Computed values

Compound & Case & Functional & Remark & Binding energy (positive if bound) relative to a free F atom (charge +1 before and after) [eV] & Binding energy (positive if bound) relative to a free F atom (Fermi level at the VBM of 4H-SiC) [eV] \\
\hline
O vacancy with added F near the interface of SiO2 on the polar faces of 4H-SiC (model 3) & depth 0.8 Å from interface 1 into amorphous SiO2, 4H-SiC Si face (0001) & HISS & one site in one model; its depth differs with its charge; not checked against measurements & 7.00 & 6.08 \\